Ca2ClSb (P3m1); DFT (PBEsol); E_form: -1.5 eV atom⁻¹
Se4VW, free-standing 2D crystal; r2SCAN meta-GGA; E_form: -0.7 eV atom⁻¹
tetragonal WSi2 (I4/mmm); DFT (PBE) (remark: doubtful: it includes the strain energy of another functional's geometry); E_form: -0.3 eV atom⁻¹ [experiment: formation enthalpy = -94.1 kJ/mol (298 K)]
AlGaS2Se (Cm); DFT (PBEsol); E_form: -0.8 eV atom⁻¹